Computed values

Na<sub>2</sub>TaNbO<sub>6</sub> (R3, no. 146), uniaxial strain ε = -0.5% along [0001] by HSE06@PBE -> computed band gap 4.54 eV
ordered HgS<sub>0.5</sub>Te<sub>0.5</sub> (P4/mmm, no. 123) by PBEsol -> density of states within about 0.2 eV of the Fermi level 0.453 states/eV per atom, mean Fermi velocity 6.986 10⁵ m/s, energy relative to the Pmmn structure 44.98 meV/atom